First-principles data

MoBr4 + SiH2 → Mo(SiH2Br)Br3 (insertion, gas phase)
functional: ωB97X-D3(BJ)
Hirshfeld charge of the molybdenum atom in the product: 0.41 e
Hirshfeld charge of the silicon atom in the product: 0.14 e